DFT results

## lone manganese atom on a free-standing one-layer 1T-HfSe2 membrane with one missing Se atom in the top face, at its adsorption site for approach from above
r2SCAN+rVV10 results
Bader effective charge of Mn, positive for electron loss: 0.35 e
distance of closest approach between Mn and Se atoms: 2.58 Å
distance of closest approach between Mn and Hf atoms: 2.91 Å

## wurtzite AlN [P63mc], Fe on Al's site, in its lowest form at each charge
HSE06 results
remark: not checked against measurements
defect relaxation volume in charge state -1 at EF = E_VBM: 5.1 Å3
relaxation volume ΔV_rel of the -1 charge state, Fermi energy at the conduction band edge: -1.8 Å3
sensitivity of the defect formation energy to biaxial tensile strain in the (001) plane, charge state -1, electron chemical potential at the VBM: -209 meV/%
first derivative of the defect formation energy with respect to tensile strain, [100] uniaxial stress, q = -1, Fermi level pinned at the top of the valence band: -74 meV/%

## amorphous phase of InGaZnO4 (270 K/ps quench), In atom (neighbours O at 2.04, 2.05, 2.06 and 2.11 Å; nearest metal Zn at 3.11 Å; 4.25 Å from the defect) at an O vacancy (charge +1; the missing O was bonded to 2 In and 1 Ga; nearest metals Ga at 1.3 Å, In at 2.3 Å, In at 3.0 Å, Zn at 3.1 Å and Zn at 3.6 Å)
LAK on r2SCAN geometries results
remark: a learned potential made the glass; it may ionize in a larger cell; this form is never the stable one in HSE06
s-channel spin population in the atom's projector augmented-wave sphere: 0.005 electrons
atomic p spin population (PAW sphere): 0.002 electrons
l = 2 spin population in the atom's PAW augmentation sphere: 0.000 electrons

## a-GaZnO (Ga:Zn = 1:1), Zn atom (neighbours O at 1.98, 1.99, 2.04 and 2.07 Å; nearest metal Ga at 2.87 Å; 4.38 Å from the defect) at an O vacancy holding one H (charge 0; as H on metal; the missing O was bonded to 2 Ga and 2 Zn; nearest metals Ga at 1.8 Å, Ga at 1.8 Å, Zn at 2.3 Å, Zn at 2.3 Å and Zn at 3.5 Å)
r2SCAN results
remark: a learned potential made the glass; this form is never the stable one in HSE06
s-channel spin population in the atom's projector augmented-wave sphere: 0.004 electrons
atomic p spin population (PAW sphere): 0.000 electrons
l = 2 spin population in the atom's PAW augmentation sphere: 0.001 electrons

## HCN/Mo5Si3(110) (Si-terminated)
RPBE//rev-vdW-DF2 results
remark: the same calculation in rev-vdW-DF2 missed its lab check on binding energies
Gibbs free energy change on adsorption (harmonic) at 200 °C and 10 Pa: 0.37 eV
Gibbs free energy change on adsorption (harmonic) at 300 °C and 10 Pa: 0.63 eV
Gibbs free energy change on adsorption (harmonic) at 400 °C and 10 Pa: 0.88 eV

## Er-substituted wurtzite GaN (8.33% cation-site substitution), 0 GPa, Ga44Er4N48 quasirandom supercell, single configuration, one polar domain
HSE06 results
remark: not checked against measurements
piezoelectric modulus e33: 1.06 C m⁻²
piezoelectric modulus e31: -0.47 C m⁻²
piezoelectric modulus e15: -0.29 C m⁻²
thin-film piezoelectric stress constant e31,f (clamped): -0.81 C m⁻²

## cubic BAs [F-43m], antimony incorporated on the boron sublattice (SbB), defect charge +2, conc. 1E20 cm-3, temp. 300 K, relaxation-time approx., w/o free-carrier scattering
HSE06 (partly with r2SCAN force constants) + T-matrix and Boltzmann transport results
remark: the same calculation in r2SCAN missed its lab check on dopants that give free carriers; from a small supercell, whose images affect the defect strongly
frequency below which phonons contribute 50% of κL: 4.5 THz
phonon mean-free-path threshold below which 50% of heat conduction occurs: 230 nm

## gaseous IrO2F2, name: difluorodioxoiridium
PBE0-D3(BJ)//ωB97X-D3(BJ) results
remark: not checked against measurements
first vertical ionization energy: 11.07 eV
adiabatic ionization potential: 10.80 eV
EA_vert: 2.74 eV
adiabatic electron affinity EA_ad: 4.23 eV

## hydrogenated amorphous silicon carbide (a-SiC:H, 42 at.% H, Si40C44H60 cell), one CH4 molecule, most stable site in a single supercell, center 2.2 Å from the nearest unperturbed host atom, shortest guest–host distance d(H–H) = 1.89 Å, static
r2SCAN+rVV10 results
remark: the glass is a bond-switching model
net Bader charge on the molecule: 0.00 e
longest intramolecular bond length: 1.092 Å
largest single-atom displacement of the glass network: 0.27 Å
E_strain (glass): 0.07 eV

## α-cristobalite SiO2(101) with 4.9 single silanols per nm², etch step (*O)3Ti(OH) + HCl(g) → (*O)3TiCl + H2O(g) (HCl replacing OH; Ti in place of the reacting Si atom), 1.63 nm² cell
r2SCAN+rVV10 results
remark: the saddle covers only a later part of the step
dipole change Δμ per cell along the outward surface normal (TS minus starting surface): -0.08 e Å

## In-Ga-Zn oxide (amorphous, 2:1:1 metal atomic ratio), In atom (with a share of the trapped electrons; neighbours O at 2.09, 2.13, 2.18 and 2.41 Å; nearest metal In at 2.86 Å; 1.47 Å from the defect) at an O vacancy (charge 0; the missing O was bonded to 3 In and 1 Ga; nearest metals In at 1.5 Å, In at 1.9 Å, Ga at 2.4 Å, In at 2.8 Å and Zn at 3.2 Å)
HSE06 ΔSCF on r2SCAN geometries results
remark: not checked against measurements; a learned potential made the glass; includes a lasting rearrangement of the glass
ΔBE(In 3d) relative to the In mean in the defect-free film: -0.22 eV

## SiMeCl3 adsorbed on bare α-Al2O3(0001), non-dissociative adsorption, θ = 0.73 nm⁻²
HSE06-D3//r2SCAN+rVV10 results
remark: not checked against measurements; at best metastable, as a reacted form is lower in r2SCAN+rVV10
electronic adsorption energy ΔE_ads, exothermic negative: -1.11 eV